DFT results

Ag₂Cu₂Ga₆O₉ [#11], wavelength: 808, thickness: 10
functional: DFT-r2SCAN
absolute reflectance anisotropy between polarizations at 808 nm: 15 points
mean absorption cross section per unit volume of a small sphere in water at wavelengths from 400 to 700 nm: 28.7 μm² per μm³
mean absorption cross section per unit volume of a small sphere in water at wavelengths from 700 to 1350 nm: 27.8 μm² per μm³
⟨ε2^inter⟩ (λ = 800–2500 nm): 8.2